First-principles data

AlRu [Pm-3m], bound Cl–vacancy pair, with the vacancy on the Ru site,, 8 Al and 3 Ru around Cl, counting Ru vacancy formation relative to pure Ru, Cl supplied by HCl with loss of H2 by r2SCAN (remark: not checked against measurements) -> solution energy E_sol excluding zero-point energy 3.87 eV, ZPE-corrected solution energy 3.85 eV